DFT results

1. monoclinic ordered Ge0.5Si0.5O2 in Cc, -1.6% biaxial strain in the (001) plane: GGA-PBE mean atomic volume 15.7 Å^3/atom
2. TaWC2 in P3m1, -3.6% uniaxial strain along [1-100]: r2SCAN meta-GGA mean atomic volume 13.3 Å^3/atom